Calculated properties

Q: What does HSE06 hybrid DFT give for C_3≡C• dangling bond near the interface of SiO₂ on diamond(111) (0.9 Å into the diamond from interface 2) (remark: one site in one model; this method failed its lab check on Si and SiC)?
A: The vertical level above valence band of diamond (charge 0 to -1) is 3.52 eV, the relaxation energy after the vertical transition from charge 0 to -1 is 0.32 eV, the vertical level above valence band of diamond (charge -1 to 0) is 2.84 eV, the relaxation energy after the vertical transition from charge -1 to 0 is 0.36 eV and the configuration coordinate displacement ΔQ for the 0/-1 transition is 0.7 amu^½ Å.